Simulation summary

rock-salt titanium monocarbide (space group No. 225) by DFT-LDA → near-Fermi-level density of states (DOS, window half-width ≈ 0.2 eV) 0.152 states/eV per atom, ⟨vF⟩ 5.549 10⁵ m/s
HfSn2S6 (space group No. 12), 2D sheet, 1 layer by HSE06@PBE → ionization energy 7.19 eV
In2Te2S (space group Cm) by DFT (PBE) → calculated Eg 0.00 eV
α-MnTe (space group P63/mmc) by DFT (PBE) → near-Fermi-level density of states (DOS, window half-width ≈ 0.4 eV) 0.282 states/eV per atom, largest local magnetic moment (spin contribution) 4.053 Bohr magnetons; vs measured: ordered moment 5 μB (NiAs type, for Mn)
Pb2SeTe (space group R-3m), (11-20) surface, 4.5 Å film by r2SCAN meta-GGA → ionization energy 4.99 eV
PbSnSe2 (space group R-3m), Sb substituting for Sn, 1 in 7 by BLYP (remark: doubtful: it includes the strain energy of another functional's geometry) → ΔE_sub 0.69 eV
zinc-blende aluminum arsenide, (1 1 0) facet, 10.0 Å film by DFT (PBEsol) → γ_surf 0.81 J/m²
Hf2NbC3 (space group No. 71) by r2SCAN meta-GGA (remark: doubtful: it includes the strain energy of another functional's geometry) → formation energy referenced to the Fm-3m phases of HfC and NbC -19.70 meV per atom
MoPt2-type VNi2, (0 0 1) facet, 7.5 Å film by DFT-LDA (remark: doubtful: it includes the strain energy of another functional's geometry) → γ_surf 3.30 J/m²
chalcopyrite copper indium diselenide, (1 1 0) facet, 6.1 Å film by r2SCAN meta-GGA → calculated Eg 0.96 eV; vs measured: bulk CuInSe2 (chalcopyrite, I-42d): band gap 1.04 eV
ordered W0.5Mo0.5Te2 (space group No. 8), 2D sheet, 1 layer by BLYP (remark: doubtful: it includes the strain energy of another functional's geometry) → formation energy per atom -0.06 eV/atom
niobium phosphide (space group No. 109), (1 1 0) facet, 8.3 Å film by DFT (PBE) → work function Φ 3.94 eV
Ba2SrTi3O9 (space group P4mm), neutral O vacancy (site 5 of 6), 30-atom cell by vdW-DF-C09 (remark: doubtful: the moment doesn't fit the electron count, so bands are partly filled on this k-mesh) → calculated maximum gap around the Fermi energy 1.372 eV, calculated occupied-unoccupied gap 0.000 eV
ordered Ga0.5Al0.5Sb (space group No. 156) by PET-OMAD-S (machine-learned potential) → volume per atom 28.8 Å3/atom
NbGeCSi (space group No. 156) by r2SCAN meta-GGA → near-Fermi-level density of states (DOS, window half-width ≈ 0.2 eV) 0.328 states/eV per atom, ⟨vF⟩ 6.155 10⁵ m/s
rutile hafnium dioxide, (0 0 1) facet, 4.8 Å film by DFT (PBE) → γ_surf 2.24 J/m²